Computed values

aqueous equilibrium [CeF(H2O)7]³⁺ + F⁻ ⇌ [CeF2(H2O)7]²⁺ by PBE0-D3(BJ)/SMD//B3LYP-D4 with no outer waters (remark: the same calculation in ωB97M-V/SMD missed its lab check; the method's mean absolute error on like measurements is 10.0 log units) -> log K for binding at 25 °C 22.7